| Crystal | Symmetry | Functional | V/N [Å^3/atom] |
|---|---|---|---|
| Fe4 Ga2 Rh1 | #166 | r2SCAN meta-GGA | 12.7 |
| Fe1 O6 Rh1 Sr3 | #167 | r2SCAN meta-GGA | 13.2 |
| Y2CuSb4 | C2/m | r²SCAN+rVV10 | 24.7 |
| K5CuSb2 | R-3m | r2SCAN meta-GGA | 35.7 |